{"compound": "monoclinic HfO₂(001), aminated, with areal densities of 3.8 nm⁻² bridging NH₂ and 3.8 nm⁻² bridging OH", "system": "recoil ejection of H from the surface, kick along the outward normal to the H atom, which has 1 H-N bond to the surface and is outermost, 1.06 nm² cell at 0 K", "method": "RPBE on r²SCAN geometries", "remark": "not checked against measurements", "unrelaxed removal energy of neutral H (all atoms fixed) [eV]": 4.96}